Computed values

According to HSE06, Rb2Na2HgAs2 (space group No. 166) has a theoretical minimum direct energy gap of 1.173 eV.